Compound, Symmetry, Theory, E_form [eV/atom]
Hf2TiSSe5, "Cm, monoclinic", HSE06+D3(BJ), -1.49
In2GaAlAs4, "I-4, tetragonal", HSE06, -0.45